formula, case, functional, remark, result
C2H4* → 2 CH2* on Ir(100), -, harmonic transition-state theory on r2SCAN+rVV10//rev-vdW-DF2, the same calculation in rev-vdW-DF2 missed its lab check on barriers, "log₁₀ of the forward rate constant kf (s⁻¹) at 200 °C 2.0; log₁₀ of the forward rate constant kf (s⁻¹) at 300 °C 3.9; log₁₀ of the forward rate constant kf (s⁻¹) at 400 °C 5.3; log10 kb (s⁻¹ per site, unit coverages) at 300 °C 2.6; common logarithm of the reaction probability per molecule striking the surface from the gas at 300 °C 0.0"
reaction Rh(acac)(CO)2* + O* → Rh(acac)(CO)* + CO2* on Rh(211) precovered with 7.9 O per nm², "1.78 nm² cell, acac: acetylacetonate", harmonic transition-state theory on RPBE//rev-vdW-DF2, "the surface itself rearranges; the layer rearranges into a higher form than its reference, and a lower one may exist; the barrier may be too high, as the path starts above the reactants' lowest state; the barrier may be too low, as DFT didn't follow the whole path; DFT didn't follow the whole path; may be too fast, as any rise to the separated fragments isn't counted", log10 of the forward reaction rate per site in s⁻¹ at unit coverages and 200 °C -22.0; log10 of the forward reaction rate per site in s⁻¹ at unit coverages and 300 °C -16.0; log10 of the forward reaction rate per site in s⁻¹ at unit coverages and 400 °C -11.7